{"formula": "Si₃Ge (P-4m2) with a substitutional Bi concentration of 7.5×10²⁰/cm³ (6.25% of Ge lattice sites)", "case": "ordered alloy, periodic array of neutral dopants, at the undoped r2SCAN lattice, no spin-orbit coupling", "xc": "TASK on r²SCAN geometries", "remark": "not checked against measurements", "number of conduction-band electrons per donor": 1}